| Compound | Space group | Case | Functional | Result |
|---|---|---|---|---|
| FeB-type TiSi | Pnma | +2.25% biaxial strain in the (001) plane | TPSS | DOS near E_F (about ±0.2 eV) 0.310 states/eV per atom |
| In6AlP7 | I-4m2, tetragonal | +3% isotropic strain within the (001) plane | LDA | unit-cell parameter a 4.210 Å; cell length c 38.95 Å; density 4.488 g/cm3; average nearest-neighbor distance 2.514 Å; smallest first-neighbour distance of aluminum 2.416 Å; longest center-to-vertex distance in the Al coordination polyhedron 2.416 Å |